Calculated properties

Formula  Space group  Case  Theory  Electron affinity [eV]  measured
(0001)-oriented beta-trisilicon tetranitride surface  P63/m  4.4 Å film  DFT (LDA)  4.89  Si3N4 (amorphous): electron affinity = 2.1 eV
chloromagnesite (anhydrous magnesium chloride)  -  isolated sheet, 1 layer  hybrid DFT (HSE06)  1.67  -
(11-20)-oriented Ge5Si2C3 surface  R3m  6.9 Å film  DFT (r2SCAN)  4.41  -
(0 1 0)-oriented ordered Sb2Se1.5Te1.5 surface  C2/m  8.3 Å film  DFT-PBE  4.15  -